Calculated properties

Task: estimate the r²SCAN result for cobalt metagermanate (CoGeO₃) [R3̄, #148].
Answer: formation enthalpy -1.5 eV atom⁻¹

Task: estimate the r²SCAN result for Ca2Rh2As [Fdd2].
Answer: formation enthalpy -0.8 eV atom⁻¹